Simulation summary

We ran DFT-r2SCAN on an H atom (neighbours Zn at 1.76 Å (which has 4 O); nearest O at 2.39 and 2.56 Å) with the most spin in its sphere at interstitial H (charge 0; as H on metal; nearest metals Zn at 1.8 Å, Ga at 3.1 Å, Zn at 3.2 Å, In at 3.2 Å and In at 3.3 Å) in low-density amorphous structure of InGaZnO4 at 5.24 grams per cubic centimetre (remark: a learned potential made the glass; this form is never the stable one in HSE06) and found that its local s spin magnetization inside the PAW sphere is 0.276 electrons.